formula; space group; functional; real relative permittivity (n² − k²) at 633 nm; Im(ε) at 633 nm
Fe6SiV; P4/mmm; r2SCAN; 0.83; 28
CaMg2Ge2; P4/nmm; r2SCAN; 13; 10
NNi2W3; P4_132; r2SCAN; 8.3; 33
As2LiPdSr; I-4m2; r2SCAN; 4.4; 11